{"compound": "crystal of GaSe grown at anion share 0.65 and a temperature of 900 °C, with zinc doping of 10^18 per cm³", "method": "HSE06 defect energies in mass action", "log10 hole carrier concentration (cm-3)": 16.04, "solid solubility as log10(atoms/cm³)": 18.14, "dopant chemical potential relative to saturation [eV]": -0.0564}
{"compound": "rhombohedral ZrClF", "space_group": "R-3m, rhombohedral", "method": "HSE06+D3", "mean atomic volume [Å³/atom]": 16.5}